Simulation summary

amorphous SiO2 with 4.1 OH per nm², HfCl4 adsorbed on a full inhibitor layer of butanoic acid (bound by nPrCOOH + OH* → C4H7O2* + H2O; 3.4 per nm²), 1.45 nm² cell by HSE06-D3(BJ)//r2SCAN+rVV10 (remark: not checked against measurements; one patch of a glass that a learned potential made; the slab has a lower form) => molecular adsorption energy (negative if bound) -1.65 eV
clean Ru(0001), AlCl3 adsorbed on a full inhibitor layer of (dimethylamino)trimethylsilane (bound by SiMe3(NMe2) → SiC5H14N* + ½ H2; 1.9 per nm²), less one molecule per cell,, in-plane cell area 1.57 nm² by r2SCAN+rVV10 (remark: not checked against measurements) => molecular adsorption energy (negative if bound) -2.95 eV
clean W(110), (cyclopentadienyl)tris(dimethylamido)hafnium adsorbed on a full inhibitor layer of butanal (bound by butanal → C4H7O* + ½ H2; 4.0 per nm²), less one molecule per cell,, in-plane cell area 1.48 nm² by rev-vdW-DF2//r2SCAN+rVV10 (remark: not checked against measurements) => molecular adsorption energy (negative if bound) -0.82 eV
β-Si3N4(0001) with 6.0 OH and 6.0 NH per nm², MoO2Br2 adsorbed, 1.50 nm² cell by r2SCAN+rVV10 (remark: not checked against measurements; the slab has a lower form) => molecular adsorption energy (negative if bound) -0.83 eV
bare (100) face of TiN, (1-ethyl-1,4-cyclohexadiene)(ethylbenzene)ruthenium adsorbed on a full inhibitor layer of butanal (bound by butanal → C4H7O* + ½ H2; 5.6 per nm²), less one molecule per cell,, in-plane cell area 1.78 nm² by r2SCAN+rVV10 (remark: not checked against measurements) => molecular adsorption energy (negative if bound) -0.76 eV